DFT results

| formula | system | method | remark | O 1s binding energy relative to the average for oxygen in the defect-free film [eV] |
|---|---|---|---|---|
| amorphous InGaZnO4 (cooled at 3 K/ps) | O atom (neighbours In at 2.06 Å (which has 5 O), In at 2.12 Å (5 O), In at 2.20 Å (6 O); 2.49 Å from the defect) at interstitial H (charge -1; as H on metal; nearest metals Zn at 1.7 Å, In at 1.8 Å, In at 2.8 Å, Ga at 3.3 Å and Zn at 3.5 Å) | LAK ΔSCF on r2SCAN geometries | not checked against measurements; a learned potential made the glass; usually not the lowest form at this charge; without the cell's charged background, about 0.2 eV higher per unit of positive charge | -0.19 |